DFT results

PBEsol+D3 run on Cd₂HgSe₂Te in Imm2, no. 44 finished: atomic volume = 29 Å³ per atom
HSE06 run on NiPtAl₄ in P4/mmm, no. 123, 1/1 SL finished: density of states N(E) averaged over approximately EF ± 0.4 eV = 0.330 states/eV per atom
PBEsol run on La₂Ir₃NiAs₂P₂ in P2, no. 3, 2/2 SL finished: formation energy per atom = -0.9 eV/atom
RPA@r2SCAN run on TaPtSe4 in P-3m1, 1 + 1 superlattice finished: formation energy per atom = -0.6 eV/atom
r2SCAN run on Sc2InAlN4 in Pm finished: electron effective mass m* = 0.27 mₑ
r2SCAN+rVV10 run on TiPt₄ in R3̄m, no. 166 (remark: doubtful: it includes the strain energy of another functional's geometry) finished: formation energy per atom = -0.4 eV/atom
PBEsol run on ZnHg₂TeSe₂ in Cmc2₁, no. 36 finished: atomic volume = 28 Å³ per atom
B3LYP run on Ag4SiGeS2Te4 in Cm, 2 + 2 superlattice finished: theoretical Eg = 1.2 eV
DD-RSH-CAM run on ZrHfO4 in I41/a (remark: doubtful: a label or description may not fit the structure that was computed) finished: strong optical absorption onset E_onset at 10 μm⁻¹ = 7.133 eV, optical reflectance for 589 nm light = 12.05 %, refractive index at 589 nm = 2.064, absorption index k at 589 nm = 0.000, refractive index at 193 nm = 2.466, absorption index k at 193 nm = 0.000
HSE06 run on Ni2TeSe6 in P-31m finished: theoretical Eg = 0.0 eV
RPA@r2SCAN run on Pb₂SeS in R3̄m, no. 166, 1/1 SL finished: formation energy per atom = -0.7 eV/atom
TM run on Ti2SeS in P-6m2, 1 + 1 superlattice finished: atomic volume = 16 Å³ per atom
MS-B86bl run on Hg4SrBiAs in R-3m, 2 + 2 superlattice finished: theoretical Eg = 0.0 eV
PBEsol run on VFe2Si in F-43m (remark: doubtful) finished: density of states N(E) averaged over approximately EF ± 0.4 eV = 0.788 states/eV per atom, electron spin polarization in an energy window around EF = -21.37 %, highest spin moment of any atom = 2.147 μB
Stillinger-Weber (force field) run on zinc blende cadmium selenide finished: bulk modulus B = 54 GPa [experiment: CdSe (P63mc): bulk modulus = 53.2 GPa (ultrasonics)]
r2SCAN run on Cr₆CuPt in Pm3̄, no. 200, 1/1 SL finished: theoretical Eg = 0.0 eV